{"compound": "3C-SiC", "space_group": "F-43m", "system": "vacancy of C next to a vacancy of Si, 3C polytype, charge +1, spin 3/2, about C3v symmetry", "method": "r²SCAN on HSE06 geometries", "remark": "such values missed their lab check; a state with opposed spins is lower; not HSE06's ground state; not corrected for spin contamination", "spin-spin contribution to the zero-field splitting D [MHz]": 1520, "magnitude of the zero-field splitting parameter E (spin-spin contribution only) [MHz]": 0.00}